[r²SCAN] amorphous SiO2/HfO2 interface modified by an oxide layer of 75 at.% Ho and 25 at.% Dy on a cation basis (remark: a learned potential made the glass): shift in threshold voltage = -0.344 V, added thickness = 2.47 angstrom, energy per cation relative to the crystalline oxide = -0.026 eV
[r²SCAN] amorphous SiO2/HfO2 interface modified by an oxide layer of 50 at.% Ce and 50 at.% Mg on a cation basis (remark: a learned potential made the glass): shift in threshold voltage = -0.422 V, added thickness = 2.21 angstrom
[r²SCAN] amorphous SiO2/HfO2 with an oxide layer of 75% Nb and 25% Ba (remark: a learned potential made the glass): shift in threshold voltage = -0.672 V, added thickness = 3.30 angstrom, energy per cation relative to the crystalline oxide = -0.639 eV
[r²SCAN] amorphous SiO2/HfO2 stack with a layer of promethium oxide (remark: a learned potential made the glass): shift in threshold voltage = -0.532 V, added thickness = 2.66 angstrom, energy per cation relative to the crystalline oxide = -0.294 eV
[r²SCAN] amorphous SiO2/HfO2 interface modified by an oxide layer of 75 at.% Sr and 25 at.% Ba on a cation basis (remark: a learned potential made the glass): shift in threshold voltage = -1.08 V, added thickness = 2.67 angstrom, energy per cation relative to the crystalline oxide = -1.17 eV
[r²SCAN] amorphous SiO2/HfO2 interface modified by an oxide layer of 75 at.% La and 25 at.% Al on a cation basis (remark: a learned potential made the glass): shift in threshold voltage = -0.486 V, added thickness = 2.66 angstrom, energy per cation relative to the crystalline oxide = -0.360 eV
[r²SCAN] amorphous SiO2/HfO2 with an oxide layer of 75% Pa and 25% Ta (remark: a learned potential made the glass): shift in threshold voltage = -0.242 V, added thickness = 3.32 angstrom, energy per cation relative to the crystalline oxide = 0.231 eV
[r²SCAN] amorphous SiO2/HfO2 interface modified by an oxide layer of 75 at.% B and 25 at.% Mg on a cation basis (remark: a learned potential made the glass): shift in threshold voltage = -0.362 V, added thickness = 1.99 angstrom, energy per cation relative to the crystalline oxide = 0.088 eV
[r²SCAN] amorphous SiO2/HfO2 interface modified by an oxide layer of 75 at.% Zr and 25 at.% Y on a cation basis (remark: a learned potential made the glass): shift in threshold voltage = -0.120 V, added thickness = 2.66 angstrom, energy per cation relative to the crystalline oxide = 0.325 eV
[r²SCAN] amorphous SiO2/HfO2 with an oxide layer of 50% Sr and 50% Ta (remark: a learned potential made the glass): shift in threshold voltage = -0.627 V, added thickness = 2.93 angstrom, energy per cation relative to the crystalline oxide = -0.667 eV
[r²SCAN] amorphous SiO2/HfO2 interface modified by an oxide layer of 75 at.% Sn and 25 at.% B on a cation basis (remark: a learned potential made the glass): shift in threshold voltage = -0.077 V, added thickness = 2.62 angstrom, energy per cation relative to the crystalline oxide = 0.686 eV
[r²SCAN] amorphous SiO2/HfO2 interface modified by an oxide layer of 75 at.% Sr and 25 at.% Be on a cation basis (remark: a learned potential made the glass): shift in threshold voltage = -0.960 V, added thickness = 2.13 angstrom, energy per cation relative to the crystalline oxide = -0.859 eV
[r²SCAN] amorphous SiO2/HfO2 interface modified by an oxide layer of 50 at.% Ca and 50 at.% Mo on a cation basis (remark: a learned potential made the glass): shift in threshold voltage = -0.517 V, added thickness = 3.27 angstrom, energy per cation relative to the crystalline oxide = -0.599 eV
[r²SCAN] amorphous SiO2/HfO2 interface modified by an oxide layer of 75 at.% Zr and 25 at.% Sr on a cation basis (remark: a learned potential made the glass): shift in threshold voltage = -0.429 V, added thickness = 2.62 angstrom, energy per cation relative to the crystalline oxide = -0.034 eV
[r²SCAN] amorphous SiO2/HfO2 interface modified by an oxide layer of 50 at.% Ga and 50 at.% Nb on a cation basis (remark: a learned potential made the glass): shift in threshold voltage = -0.053 V, added thickness = 2.76 angstrom, energy per cation relative to the crystalline oxide = 0.173 eV
[r²SCAN] amorphous SiO2/HfO2 stack with a layer of europium oxide (remark: a learned potential made the glass): shift in threshold voltage = -0.406 V, added thickness = 2.74 angstrom, energy per cation relative to the crystalline oxide = -0.156 eV
[r²SCAN] amorphous SiO2/HfO2 interface modified by an oxide layer of 75 at.% Sc and 25 at.% Ca on a cation basis (remark: a learned potential made the glass): shift in threshold voltage = -0.310 V, added thickness = 2.13 angstrom, energy per cation relative to the crystalline oxide = -0.036 eV
[r²SCAN] amorphous SiO2/HfO2 interface modified by an oxide layer of 75 at.% Mg and 25 at.% Ba on a cation basis (remark: a learned potential made the glass): shift in threshold voltage = -0.705 V, added thickness = 1.87 angstrom, energy per cation relative to the crystalline oxide = -0.422 eV
[r²SCAN] amorphous SiO2/HfO2 stack with a layer of germanium oxide (remark: a learned potential made the glass): shift in threshold voltage = 0.011 V, added thickness = 2.73 angstrom, energy per cation relative to the crystalline oxide = 0.409 eV
[r²SCAN] amorphous SiO2/HfO2 interface modified by an oxide layer of 75 at.% V and 25 at.% Ga on a cation basis (remark: a learned potential made the glass): shift in threshold voltage = -0.166 V, added thickness = 3.27 angstrom, energy per cation relative to the crystalline oxide = -0.045 eV
[r²SCAN] amorphous SiO2/HfO2 with an oxide layer of 50% C and 50% Ga (remark: a learned potential made the glass): shift in threshold voltage = -0.178 V, added thickness = 2.95 angstrom, energy per cation relative to the crystalline oxide = 0.204 eV
[r²SCAN] amorphous SiO2/HfO2 interface modified by an oxide layer of 75 at.% Zr and 25 at.% Cs on a cation basis (remark: a learned potential made the glass): shift in threshold voltage = -0.694 V, added thickness = 3.00 angstrom, energy per cation relative to the crystalline oxide = -0.347 eV
[r²SCAN] amorphous SiO2/HfO2 with an oxide layer of 75% Sn and 25% Lu (remark: a learned potential made the glass): shift in threshold voltage = -0.090 V, added thickness = 2.69 angstrom, energy per cation relative to the crystalline oxide = 0.628 eV
[r²SCAN] amorphous SiO2/HfO2 interface modified by an oxide layer of 75 at.% Ta and 25 at.% Te on a cation basis (remark: a learned potential made the glass): shift in threshold voltage = -0.516 V, added thickness = 3.37 angstrom, energy per cation relative to the crystalline oxide = 0.033 eV
[r²SCAN] amorphous SiO2/HfO2 with an oxide layer of 50% Bi and 50% Ta (remark: a learned potential made the glass): shift in threshold voltage = -0.437 V, added thickness = 3.24 angstrom, energy per cation relative to the crystalline oxide = -0.188 eV
[r²SCAN] amorphous SiO2/HfO2 with an oxide layer of 75% Sn and 25% Mg (remark: a learned potential made the glass): shift in threshold voltage = -0.098 V, added thickness = 2.43 angstrom, energy per cation relative to the crystalline oxide = 0.625 eV
[r²SCAN] amorphous SiO2/HfO2 interface modified by an oxide layer of 75 at.% Sn and 25 at.% Tl on a cation basis (remark: a learned potential made the glass): shift in threshold voltage = -0.327 V, added thickness = 2.77 angstrom, energy per cation relative to the crystalline oxide = 0.290 eV
[r²SCAN] amorphous SiO2/HfO2 interface modified by an oxide layer of 75 at.% Nd and 25 at.% Ga on a cation basis (remark: a learned potential made the glass): shift in threshold voltage = -0.535 V, added thickness = 2.54 angstrom, energy per cation relative to the crystalline oxide = -0.265 eV
[r²SCAN] amorphous SiO2/HfO2 with an oxide layer of 50% Al and 50% Eu (remark: a learned potential made the glass): shift in threshold voltage = -0.202 V, added thickness = 2.31 angstrom, energy per cation relative to the crystalline oxide = 0.016 eV
[r²SCAN] amorphous SiO2/HfO2 interface modified by an oxide layer of 75 at.% Li and 25 at.% Lu on a cation basis (remark: a learned potential made the glass): shift in threshold voltage = -0.714 V, added thickness = 1.31 angstrom, energy per cation relative to the crystalline oxide = -0.534 eV
[r²SCAN] amorphous SiO2/HfO2 interface modified by an oxide layer of 75 at.% Ti and 25 at.% Yb on a cation basis (remark: a learned potential made the glass): shift in threshold voltage = -0.087 V, added thickness = 2.46 angstrom, energy per cation relative to the crystalline oxide = 0.097 eV
[r²SCAN] amorphous SiO2/HfO2 with an oxide layer of 75% W and 25% Zr (remark: a learned potential made the glass): shift in threshold voltage = -0.343 V, added thickness = 4.00 angstrom, energy per cation relative to the crystalline oxide = 0.189 eV